Simulation summary

Q: What does r2SCAN give for PbCdOS in P6<sub>3</sub>mc?
A: The mean electron mass is 0.41 m_e.

Task: estimate the r²SCAN+rVV10 result for Rb<sub>2</sub>K<sub>2</sub>CdAs<sub>2</sub> in R-3m.
Answer: mean electron mass 0.27 m_e

Task: estimate the HSE06 + spin-orbit coupling result for Hg<sub>2</sub>CdSe<sub>3</sub> in Cc.
Answer: mean electron mass 0.04 m_e

Q: What does r²SCAN+U give for MgTi<sub>11</sub>O<sub>20</sub> in Cm?
A: The mean electron mass is 4.80 m_e.

Q: What does r²SCAN+rVV10 give for C<sub>14</sub>H<sub>15</sub>ClN<sub>2</sub>O<sub>2</sub>S in P-1?
A: The mean electron mass is 6.40 m_e.

Task: estimate the r2SCAN result for Ca5PuN4 in C2/m.
Answer: mean electron mass 3.60 m_e

Task: estimate the r2SCAN result for NaCu(IO<sub>3</sub>)<sub>3</sub> in P-1.
Answer: mean electron mass 28.00 m_e

Task: estimate the r2SCAN result for BaNdSn<sub>2</sub>S<sub>6</sub> in Pmc2<sub>1</sub>.
Answer: mean electron mass 0.32 m_e

Task: estimate the r²SCAN+U result for MgMnP<sub>2</sub>O<sub>7</sub> in P2<sub>1</sub>/c.
Answer: mean electron mass 0.50 m_e

Task: estimate the r2SCAN result for Ga<sub>2</sub>O(PO<sub>4</sub>) in P-1.
Answer: mean electron mass 1.10 m_e

Q: What does r2SCAN give for Cs<sub>2</sub>Ca<sub>2</sub>NpO<sub>6</sub> in C2/m?
A: The mean electron mass is 16.00 m_e.

Q: What does r²SCAN+rVV10 give for Ba4TiP4 in P-43n?
A: The mean electron mass is 1.40 m_e.

Task: estimate the r²SCAN+rVV10 result for ZnTi2Sn2O7 in C2/c.
Answer: mean electron mass 1.00 m_e

Q: What does r2SCAN give for RbSr2AtO6 in R-3?
A: The mean electron mass is 0.82 m_e.

Q: What does r2SCAN give for La<sub>2</sub>(SeO<sub>3</sub>)<sub>3</sub> in P-1?
A: The mean electron mass is 4.00 m_e.

Q: What does r2SCAN give for BaZn<sub>3</sub>Sn<sub>4</sub>O<sub>12</sub> in Im-3?
A: The mean electron mass is 0.24 m_e.